Simulation summary

TiSnSe4 in P2/c, no. 13, atomically thin sheet, 2L; DFT-LDA; cleavage energy 0.24 J m-2
Cu2SnS3 in Cc, no. 9, point defect I_S (site 3 of 3), on 1 of 18 sublattice sites; r²SCAN+D3(BJ)-ATM; net magnetic moment of the simulation cell (spin only) 0.993 μB; maximum site-projected spin moment 0.131 μB